Computed values

Compound, Case, Method, Remark, Result
(CH3)3CNH2 on the (111) surface of rhodium precovered with 3.0 CH2CHCH2 species per nm², in-plane cell area 1.01 nm², r2SCAN+rVV10//rev-vdW-DF2, "the same calculation in rev-vdW-DF2 missed its lab check on clean surfaces; the layer rearranges into a higher form than its reference, and a lower one may exist; the slab's lower magnetic state isn't used", adsorption energy (negative if bound) -0.96 eV; change in adsorption energy from the clean surface (positive if weaker) 0.71 eV
CH3CH2OH on the (110) surface of molybdenum precovered with 4.5 N(CH3)2 species per nm², in-plane cell area 1.12 nm², RPBE//rev-vdW-DF2, "the same calculation in rev-vdW-DF2 missed its lab check on clean surfaces; the layer rearranges into a higher form than its reference, and a lower one may exist", adsorption energy (negative if bound) 0.52 eV
HCl adsorbed on Si-terminated CoSi2(111) precovered with 9.9 Cl per nm², 1.12 nm² cell, r2SCAN+rVV10//rev-vdW-DF2, the same calculation in rev-vdW-DF2 missed its lab check on clean surfaces; the surface itself rearranges; the layer rearranges into a lower form than its reference; the layer has a lower arrangement that the search missed; may include a further rebuilding of the surface, adsorption energy (negative if bound) -0.26 eV; change in adsorption energy from the clean surface (positive if weaker) -0.04 eV
"CH3CH2I adsorbed on Ru(0001) precovered with 2,3-dimethylbutadiene at 1.3 molecules per nm²", "1.59 nm² cell, dmbd: 2,3-dimethylbutadiene", r2SCAN+rVV10//rev-vdW-DF2, the same calculation in rev-vdW-DF2 missed its lab check on clean surfaces, adsorption energy (negative if bound) -1.46 eV